According to r2SCAN meta-GGA, monoclinic Ta2O3(TeO3)2 (P2_1/c) has a B/G ratio of 1.47, a P-wave velocity V_P of 3.95 km s⁻¹, a S-wave velocity V_S of 2.36 km s⁻¹, an average speed of sound of 2.61 km s⁻¹, a Θ_D of 316 K and an amorphous limit of the lattice thermal conductivity of 0.79 W m⁻¹ K⁻¹. According to r2SCAN meta-GGA, Hf2Pt2InBi (I-42d) has a B/G ratio of 2.28, a P-wave velocity V_P of 4.04 km s⁻¹, a S-wave velocity V_S of 2.12 km s⁻¹, an average speed of sound of 2.37 km s⁻¹, a Θ_D of 252 K and an amorphous limit of the lattice thermal conductivity of 0.59 W m⁻¹ K⁻¹. At the r2SCAN meta-GGA level, hexagonal MgIrZn4 (P6/mmm) (remark: metallic, and in good metals electrons carry most of the heat) shows a B/G ratio of 1.82, a P-wave velocity V_P of 4.67 km s⁻¹, a S-wave velocity V_S of 2.63 km s⁻¹, an average speed of sound of 2.92 km s⁻¹, a Θ_D of 358 K and an amorphous limit of the lattice thermal conductivity of 0.93 W m⁻¹ K⁻¹. According to r2SCAN meta-GGA, rhombohedral Co3CuSb12 (R-3) (remark: metallic, and in good metals electrons carry most of the heat) has a B/G ratio of 1.66, a P-wave velocity V_P of 4.51 km s⁻¹, a S-wave velocity V_S of 2.61 km s⁻¹, an average speed of sound of 2.90 km s⁻¹, a Θ_D of 299 K and an amorphous limit of the lattice thermal conductivity of 0.65 W m⁻¹ K⁻¹. At the r2SCAN meta-GGA level, Mo2Mn3Si (R-3m) (remark: metallic, and in good metals electrons carry most of the heat) shows a B/G ratio of 1.36, a P-wave velocity V_P of 6.47 km s⁻¹, a S-wave velocity V_S of 3.95 km s⁻¹, an average speed of sound of 4.36 km s⁻¹, a Θ_D of 550 K and an amorphous limit of the lattice thermal conductivity of 1.4 W m⁻¹ K⁻¹. At the r2SCAN meta-GGA level, monoclinic Bi4FeS7 (C2/m) shows a B/G ratio of 1.71, a P-wave velocity V_P of 3.28 km s⁻¹, a S-wave velocity V_S of 1.88 km s⁻¹, an average speed of sound of 2.09 km s⁻¹, a Θ_D of 214 K and an amorphous limit of the lattice thermal conductivity of 0.46 W m⁻¹ K⁻¹. According to r2SCAN meta-GGA, cubic YAg4Al (F-43m) (remark: metallic, and in good metals electrons carry most of the heat) has a B/G ratio of 2.48, a P-wave velocity V_P of 4.35 km s⁻¹, a S-wave velocity V_S of 2.23 km s⁻¹, an average speed of sound of 2.50 km s⁻¹, a Θ_D of 277 K and an amorphous limit of the lattice thermal conductivity of 0.68 W m⁻¹ K⁻¹. At the r2SCAN meta-GGA level, rhombohedral Zr2FeNiSb2 (R3m) shows a B/G ratio of 1.72, a P-wave velocity V_P of 5.58 km s⁻¹, a S-wave velocity V_S of 3.20 km s⁻¹, an average speed of sound of 3.55 km s⁻¹, a Θ_D of 397 K and an amorphous limit of the lattice thermal conductivity of 0.94 W m⁻¹ K⁻¹.